Computed values

When Li₈Nd₇Ge₁₀ (space group Cmmm) is calculated with r²SCAN, the mean Bader basin volume (Li) is 3.5 Å³, the mean Bader basin volume (Nd) is 22.1 Å³ and the mean Bader basin volume (Ge) is 32.8 Å³.
When Ba₂RhAuZn₆ (space group Fm-3m) is calculated with r²SCAN, the mean Bader basin volume (Ba) is 28.7 Å³, the mean Bader basin volume (Rh) is 23.0 Å³, the mean Bader basin volume (Au) is 27.6 Å³ and the mean Bader basin volume (Zn) is 21.4 Å³.
We ran r²SCAN on Sr₂Ni₄SnAs₃ (space group P-4m2) and found that its mean Bader basin volume (Sr) is 17.3 Å³, its mean Bader basin volume (Ni) is 14.7 Å³, its mean Bader basin volume (Sn) is 21.0 Å³ and its mean Bader basin volume (As) is 21.7 Å³.
We ran r²SCAN on ScCu₉Ga₂ (space group R-3m) and found that its mean Bader basin volume (Sc) is 11.4 Å³, its mean Bader basin volume (Cu) is 13.0 Å³ and its mean Bader basin volume (Ga) is 15.7 Å³.
We ran r²SCAN on Pd8GaSi2 (space group C2/m) and found that its mean Bader basin volume (Pd) is 16.2 Å³, its mean Bader basin volume (Ga) is 12.2 Å³ and its mean Bader basin volume (Si) is 9.7 Å³.
When HfTaRu₂ (space group P4/mmm) is calculated with r²SCAN, the mean Bader basin volume (Hf) is 12.7 Å³, the mean Bader basin volume (Ta) is 13.7 Å³ and the mean Bader basin volume (Ru) is 19.3 Å³.
We ran r²SCAN on Rh₆In₃Sn₂B₂ (space group P-62m) and found that its mean Bader basin volume (Rh) is 17.4 Å³, its mean Bader basin volume (In) is 16.8 Å³, its mean Bader basin volume (Sn) is 20.6 Å³ and its mean Bader basin volume (B) is 6.9 Å³.
We ran r²SCAN on chalcopyrite-type LiPN₂ and found that its mean Bader basin volume (Li) is 3.1 Å³, its mean Bader basin volume (P) is 3.4 Å³ and its mean Bader basin volume (N) is 15.3 Å³.
When AsOF (space group Pna2₁) is calculated with r²SCAN+rVV10, the mean Bader basin volume (As) is 18.0 Å³, the mean Bader basin volume (O) is 15.3 Å³ and the mean Bader basin volume (F) is 15.3 Å³.
When Rb₂ZnSi₃O₈ (space group P1) is calculated with r²SCAN, the mean Bader basin volume (Rb) is 26.5 Å³, the mean Bader basin volume (Zn) is 10.9 Å³, the mean Bader basin volume (Si) is 2.8 Å³ and the mean Bader basin volume (O) is 17.3 Å³.
When Ca2CoVO6 (space group P21/m) is calculated with r²SCAN+U, the mean Bader basin volume (Ca) is 11.1 Å³, the mean Bader basin volume (Co) is 7.5 Å³, the mean Bader basin volume (V) is 6.1 Å³ and the mean Bader basin volume (O) is 12.0 Å³.
We ran r²SCAN on ordered CaGa₀.₅Al₀.₅ (space group Cmcm) and found that its mean Bader basin volume (Ca) is 15.9 Å³, its mean Bader basin volume (Ga) is 37.5 Å³ and its mean Bader basin volume (Al) is 28.9 Å³.
When C28H37N3O9 (space group P1) is calculated with r²SCAN+rVV10, the mean Bader basin volume (C) is 8.5 Å³, the mean Bader basin volume (H) is 5.5 Å³, the mean Bader basin volume (O) is 15.2 Å³ and the mean Bader basin volume (N) is 12.9 Å³.
When SrMg₂Zn₂Ge₂ (space group R-3m) is calculated with r²SCAN, the mean Bader basin volume (Sr) is 21.0 Å³, the mean Bader basin volume (Mg) is 6.3 Å³, the mean Bader basin volume (Zn) is 21.3 Å³ and the mean Bader basin volume (Ge) is 34.2 Å³.
When NaY(SO4)2 (space group P21/m) is calculated with r²SCAN, the mean Bader basin volume (Na) is 8.7 Å³, the mean Bader basin volume (Y) is 12.3 Å³, the mean Bader basin volume (S) is 3.4 Å³ and the mean Bader basin volume (O) is 15.6 Å³.
When TaPd₂Pt₅ (space group I4/mmm) is calculated with r²SCAN, the mean Bader basin volume (Ta) is 11.3 Å³, the mean Bader basin volume (Pd) is 14.8 Å³ and the mean Bader basin volume (Pt) is 16.5 Å³.
We ran r²SCAN+rVV10 on BiCuSnSe₃ (space group P2₁/m) and found that its mean Bader basin volume (Bi) is 23.1 Å³, its mean Bader basin volume (Cu) is 13.0 Å³, its mean Bader basin volume (Sn) is 23.7 Å³ and its mean Bader basin volume (Se) is 30.4 Å³.
We ran r²SCAN on MgSc₄Se₅ (space group I4/m) and found that its mean Bader basin volume (Mg) is 5.8 Å³, its mean Bader basin volume (Sc) is 11.7 Å³ and its mean Bader basin volume (Se) is 30.3 Å³.
We ran r²SCAN on ZrTi₆Sn₆ (space group P6/mmm) and found that its mean Bader basin volume (Zr) is 17.8 Å³, its mean Bader basin volume (Ti) is 12.7 Å³ and its mean Bader basin volume (Sn) is 28.6 Å³.
When LuSc2Pd4Si4 (space group Immm) is calculated with r²SCAN, the mean Bader basin volume (Lu) is 15.0 Å³, the mean Bader basin volume (Sc) is 10.5 Å³, the mean Bader basin volume (Pd) is 19.1 Å³ and the mean Bader basin volume (Si) is 16.8 Å³.
We ran r²SCAN on Cu₄Au₃Al₂ (space group P-1) and found that its mean Bader basin volume (Cu) is 12.5 Å³, its mean Bader basin volume (Au) is 21.0 Å³ and its mean Bader basin volume (Al) is 7.0 Å³.
When Hf5AlPb2 (space group I4/mcm) is calculated with r²SCAN, the mean Bader basin volume (Hf) is 18.5 Å³, the mean Bader basin volume (Al) is 21.0 Å³ and the mean Bader basin volume (Pb) is 29.4 Å³.
We ran r²SCAN+rVV10 on Sr2Bi4Sb (space group Fmmm) and found that its mean Bader basin volume (Sr) is 20.8 Å³, its mean Bader basin volume (Bi) is 40.4 Å³ and its mean Bader basin volume (Sb) is 34.4 Å³.
When Th₃PuO₈ (space group R-3m) is calculated with r²SCAN+U, the mean Bader basin volume (Th) is 17.0 Å³, the mean Bader basin volume (Pu) is 15.7 Å³ and the mean Bader basin volume (O) is 13.1 Å³.